PBE run on SnSi5C6 [P3m1], -2% uniaxial strain along [0001] finished: mean transverse strain = 0.234 %
AM05 run on In2Cu [Fm-3m, cubic] finished: density of states within about 0.2 eV of the Fermi level = 0.335 states/eV per atom, mean Fermi velocity = 12.82 10⁵ m/s